DFT results

crystal	symmetry	case	theory	remark	result
NbMoGa6	P4/mmm	on the lattice of NbMoAl6	r²SCAN	-	bulk modulus K 141 GPa
Mn2Ga2AlIn	Amm2	-	GGA-PBEsol	-	cell volume per atom 16.6 A^3/atom
monoclinic HgHO	No. 12	-	r2SCAN+D3(BJ)	-	wavenumber of the lowest-lying optical phonon at the Brillouin zone centre (negative if imaginary) 25.19 cm^-1
tetragonal Y2MnNi4As3	No. 115	-	GGA-PBEsol	-	elastic tensor component C13 113.4 GPa; elastic tensor component C33 183.0 GPa; elastic tensor component C44 66.59 GPa; maximum local spin moment 3.133 Bohr magnetons; ν_VRH 0.319; polycrystalline longitudinal sound velocity 5.302 km/s
trigonal ordered In0.125Ga0.875Se0.875S0.125	No. 156	-	PET-OMAD-S+D3(BJ) (machine-learned potential)	-	cell volume per atom 23.1 A^3/atom
hexagonal Lu3O	No. 193	under biaxial strain of +1.6% in the (10-10) plane	r2SCAN+SOC	-	density of electronic states g(E) within roughly 0.2 eV on either side of the Fermi level 0.833 states/eV per atom; E(ε) − E(0) 4.911 meV atom⁻¹; mean in-plane stress σ∥ (positive = tensile) 2.280 GPa
tetragonal Ba2Ni3PtP8	No. 115	-	SevenNet-l3i5 (machine-learned potential)	-	cell volume per atom 18.3 A^3/atom
cubic lead zinc tungstate	No. 225	-	r²SCAN	-	conduction-band effective mass 1.41 m_e
monoclinic ordered Hg0.5Zn0.5Se0.5Te0.5	No. 9	-	PET-OMAD-S (machine-learned potential)	-	shear modulus (VRH average) 17.97 GPa; VRH Young's modulus 48.10 GPa; ν_VRH 0.338; polycrystalline longitudinal sound velocity 3.241 km/s; shear sound speed (polycrystalline) 1.603 km/s; θD from the mean sound velocity 176.3 K
NaAuCl4	P21/c	-	PET-OMAD-S+D3(BJ) (machine-learned potential)	-	shear modulus (VRH average) 4.36 GPa; VRH Young's modulus 12.10 GPa; ν_VRH 0.388; polycrystalline longitudinal sound velocity 2.340 km/s; shear sound speed (polycrystalline) 1.000 km/s; θD from the mean sound velocity 118.4 K
Ti2MoCoIr2Si3	Amm2	-	r2SCAN-L	doubtful: it includes the strain energy of another functional's geometry	ΔEf -0.71 eV per atom
Al3GaBP5	Cm	-2% uniaxial strain along [001]	r²SCAN	-	conduction-band effective mass 0.36 m_e
monoclinic K2PbSnGeTe4	No. 8	-	r²SCAN	-	ΔEf -0.63 eV per atom
tetragonal Fe2NiAl3	No. 123	-	HLE17	-	magnetic moment per atom 0.60 μB per atom
orthorhombic Ti5Cu6Al	No. 71	under biaxial strain of +0.8% in the (010) plane	r²SCAN	-	cell volume per atom 14.1 A^3/atom
trigonal Nb5MoC3N3	No. 156	-	r²SCAN	-	ΔEf -0.79 eV per atom
Ir2ZnAl	P4/mmm	-	GGA-PBEsol	doubtful	density of electronic states g(E) within roughly 0.4 eV on either side of the Fermi level 0.311 states/eV per atom
orthorhombic hafnium(IV) silicate	No. 65	under biaxial strain of +2.4% in the (010) plane	HSE	-	computed smallest direct gap 3.407 eV; hole effective mass (harmonic mean over directions) 1.573 m_e; mean in-plane stress σ∥ (positive = tensile) 17.67 GPa
orthorhombic Ca2Ni2Al	No. 71	-	PBEsol+DMFT	-	maximum PM-phase persistent d-shell moment 0.033 Bohr magnetons; maximum short-time (τ = 0) d-shell moment 0.911 Bohr magnetons; mass enhancement m*/m 1.134
tetragonal Nb3Si2	No. 127	-	SCAN	-	density of electronic states g(E) within roughly 0.2 eV on either side of the Fermi level 0.622 states/eV per atom
Sr2MgH6	P-3m1	+1% uniaxial strain along [11-20]	HSE	-	cell volume per atom 12.1 A^3/atom
triclinic NaSbV4O12	No. 2	under biaxial strain of +3% in the (001) plane	r²SCAN	doubtful	hole effective mass (harmonic mean over directions) 5.441 m_e
monoclinic Sn2Pb2HgTe5	No. 8	-	PET-OMat-S (machine-learned potential)	-	cell volume per atom 33.2 A^3/atom
tetragonal SrPbW2O8	No. 82	constrained to the BaSrW2O8 lattice	LC-ωPBE	-	computed bandgap energy 10.36 eV
tetragonal Hf5Mn4Co	No. 123	constrained to the Hf5Ru4Co lattice	GGA-PBEsol	-	mean NN distance 2.752 Å; average first-shell bond length around the Mn site 2.879 Å
trigonal ordered PbZnSe0.5Te1.5	No. 156	-	LDA	-	hole effective mass (harmonic mean over directions) 0.451 m_e
tetragonal Pb4CdSeTe4	No. 139	-	SevenNet-l3i5 (machine-learned potential)	without LO-TO splitting	highest phonon wavenumber at q = 0 (without LO–TO splitting) 162 cm^-1
orthorhombic BaLuCuS2Se	No. 63	constrained to the BaLaCuS2Se lattice	BLYP	-	computed bandgap energy 1.21 eV
monoclinic Zr2TiWSi4	No. 6	-	r²SCAN	-	⟨d⟩ from the W site to its 7 NNs 2.658 Å
Hf2NiSi3	Fmmm	-	MACE-MPA-0 (machine-learned potential)	-	wavenumber of the lowest-lying optical phonon at the Brillouin zone centre (negative if imaginary) 30.54 cm^-1
rhombohedral MgTcF6	No. 148	at a pressure of 5 GPa	r²SCAN	doubtful: the average over energy may be far from the value at the Fermi level itself, and can even change the other way	density of electronic states g(E) within roughly 0.2 eV on either side of the Fermi level 1.939 states/eV per atom
rhombohedral NaYSSe	No. 160	-	HSE	doubtful: it includes the strain energy of another functional's geometry	ΔEf -1.99 eV per atom